{"compound": "Li₂NbS₆Ta", "space_group": "P4/m, tetragonal", "system": "at 6 GPa", "method": "PBE", "volume [Å^3/atom]": 19}